- Tl<sub>2</sub>Ga<sub>2</sub>SeTe<sub>3</sub> in Cmcm: revPBE (remark: doubtful: it includes the strain energy of another functional's geometry) energy relative to the Fmm2 order -1.125 meV/atom